Calculations on the aqueous SiH₂(SiH₃)-SiH₃ + H2O reaction assisted by HF (Si–Si cleavage in a cluster model of silicon) (extra explicit H2O: 3, etchant: 1 mol/L, pathway: direct, no adduct) with LC-ωPBE-D3(BJ)/SMD//B3LYP-D4 (remark: this method missed its lab check; the change with temperature is unreliable) yield a log10 of the per-bond transition state theory rate in s⁻¹ at 80 °C in 1 M etchant of -10.8.
Calculations on the first intermediate in Si–Ge bond rupture by aqueous OH⁻ attack on a SiH(GeH₃)(OH)–GeH₃ cluster representing SiGe (3 further explicit waters, etchant at 1 mol/L, associative path; at this point: adduct) with ωB97M-V/SMD//B3LYP-D4 yield a Wiberg index of the scissile Si–Ge bond to the leaving group of 0.69, an IAO atomic charge at the Si centre of 1.01 e and a leaving-germanium IAO charge of -0.03 e.
With rev-vdW-DF2//r2SCAN+rVV10, we obtain for tricarbonyl(cycloheptatriene)molybdenum adsorbed on a full inhibitor layer of butanal (bound by butanal → C4H8O*; 0.9 per nm²) on a-Si₃N₄ slab terminated by NH₂ (4.3 nm⁻²) and NH (4.3 nm⁻²) (in-plane cell area 1.16 nm²) (remark: not checked against measurements; one patch of a glass that a learned potential made; the slab has a lower form) an E_ads of the molecule (negative = bound) of -0.82 eV.
Calculations on loss of one O atom from adsorbed MoOCl₄ to the surface, forming MoCl₄* and O*, on Si-terminated Mo₃Si(110) with harmonic transition-state theory on r2SCAN+rVV10//rev-vdW-DF2 (remark: the same calculation in rev-vdW-DF2 missed its lab check on barriers) yield a log10 of the forward rate coefficient in s⁻¹ at 200 °C of 8.3, a log10 of the forward rate coefficient in s⁻¹ at 300 °C of 9.1, a log10 of the forward rate coefficient in s⁻¹ at 400 °C of 9.7, a common logarithm of the rate constant of the back reaction in s⁻¹ per site, at 300 °C and unit coverages of 8.4 and a log10 of the reaction probability per gas-surface collision at 300 °C of 0.0.